Task: estimate the HSE06 ΔSCF result for a Zr atom (bonded to 6 O at 2.04 to 2.24 Å; 3.6 Å from the defect's centre; 3.6 Å into the amorphous ZrO2 from the interface) at an O vacancy (charge 0; 4.2 Å into the amorphous ZrO2 from the interface) in a stack of amorphous Al$_2$O$_3$ capped with amorphous ZrO$_2$ (remark: atoms' shifts narrowly missed their lab check; one small model of the interface; includes a wider rearrangement of the stack).
Answer: core-level Zr 3d binding-energy shift (relative to the same atom without the defect) -0.67 eV

Q: What does r2SCAN ΔSCF give for the Cl-Ge pair ($\mathrm{Cl_{O}}$–$\mathrm{Ge_{Zr}}$) in m-ZrO$_2$ (charge -1, on the O site with 3 Zr at 2.05 to 2.16 Å, atom: Zr with 6 O at 2.07 to 2.22 Å and 1 Cl at 2.40 Å, 2.4 Å from the defect) (remark: such values missed their lab check, which had only other elements; less sure, as charge may have moved towards the hole)?
A: The core-level Zr 3d binding-energy shift (relative to the perfect crystal) is -0.46 eV and the final-state (screening) part of the Zr 3d shift (relative to the perfect crystal) is -0.32 eV.